amorphous phase of InGaZnO4 (3 K/ps quench), Zn atom (bonded to 4 O; 2.95 Å from the defect) at interstitial H (charge -1; as a hydroxyl; nearest metals In at 2.3 Å, Ga at 2.5 Å, In at 2.5 Å, Ga at 2.8 Å and Zn at 3.0 Å) | LAK on r2SCAN geometries (remark: such values missed their lab check; a learned potential made the glass; metals trap two of the electrons, and in HSE06 such forms are almost never as stable as charge +1) | quadrupole coupling C_Q of ⁶⁷Zn: 24.2 MHz